Task: estimate the r²SCAN+rVV10 result for a (130) slab of Pd3Te (space group I-4, tetragonal) (remark: perhaps lowered by a distortion).
Answer: surface energy 1.09 J/m²

Q: What does r²SCAN give for a (113) slab of Ti4MoRe5 (space group P4/mmm, tetragonal)?
A: The surface energy is 3.33 J/m².

Task: estimate the r²SCAN result for a (01-12) slab of Hf2TaMn3 (space group P-3m1, trigonal).
Answer: surface energy 1.95 J/m²

Task: estimate the r²SCAN result for a (100) slab of MgRu2O6 (space group P42/mnm, tetragonal).
Answer: surface energy 1.25 J/m²

Q: What does r²SCAN give for the (010) surface of ZnNiSi2O6 (space group C2/c)?
A: The surface energy is 0.94 J/m².

Task: estimate the r²SCAN result for a (310) slab of Ta3O7F (space group Cmmm, orthorhombic) (remark: may be polar).
Answer: surface energy 1.22 J/m²

Q: What does r²SCAN give for a (331) slab of MnPt6Cu (space group Fm-3m, cubic)?
A: The surface energy is 1.98 J/m².

Task: estimate the r²SCAN result for a (201) slab of Ta3Be2 (space group P4/mbm, tetragonal).
Answer: surface energy 2.95 J/m²

Task: estimate the r²SCAN result for a (112) slab of HfPtSi (space group Pnma, orthorhombic).
Answer: surface energy 2.04 J/m²

Task: estimate the r²SCAN+rVV10 result for a (131) slab of Sc6Sb5Te (space group C2/m, monoclinic).
Answer: surface energy 0.70 J/m²

Q: What does r²SCAN give for a (001) slab of CdIn2GeN4 (space group I-42m, tetragonal) (remark: may be polar)?
A: The surface energy is 1.90 J/m².

Task: estimate the r²SCAN+rVV10 result for a (01-1) slab of Ta3Ni7 (space group P-1, triclinic) (spin polarization neglected).
Answer: surface energy 2.91 J/m²

Q: What does r²SCAN give for a (111) slab of TiVB3 (space group Cmcm, orthorhombic)?
A: The surface energy is 3.37 J/m².

Task: estimate the r²SCAN result for a (0001) slab of H-phase Ti2AlC.
Answer: surface energy 2.16 J/m²

Task: estimate the r²SCAN+rVV10 result for the (111) surface of Sc3SbO (space group Pm-3m).
Answer: surface energy 1.01 J/m²

Task: estimate the r²SCAN result for a (110) slab of garnet-type Sr3Y2Ge3O12.
Answer: surface energy 1.40 J/m²

Q: What does r²SCAN give for the (11-21) surface of ScFeGe (space group P-62m)?
A: The surface energy is 1.55 J/m².

Q: What does r²SCAN give for the (001) surface of Th3OsTe2 (space group C2/m)?
A: The surface energy is 0.81 J/m².

Task: estimate the r²SCAN result for a (11-20) slab of Nb4Ru (space group R-3m, rhombohedral).
Answer: surface energy 2.48 J/m²

Task: estimate the r²SCAN result for the (001) surface of TiV3 (space group P4/nmm).
Answer: surface energy 1.45 J/m²

Task: estimate the r²SCAN result for a (10-11) slab of HfZnGa (space group P-6m2, hexagonal).
Answer: surface energy 1.67 J/m²

Q: What does r²SCAN give for a (211) slab of Sc4Te3 (space group I-43d, cubic)?
A: The surface energy is 0.83 J/m².

Task: estimate the r²SCAN result for a (110) slab of NaCl-type indium phosphide.
Answer: surface energy 0.62 J/m²
Experimentally, InP (F-43m) has a surface energy of 0.86 J/m² (single crystal, (110) face, indentation bend fracture).

Q: What does r²SCAN give for a (001) slab of Zr4AlN2 (space group Cmcm, orthorhombic)?
A: The surface energy is 1.96 J/m².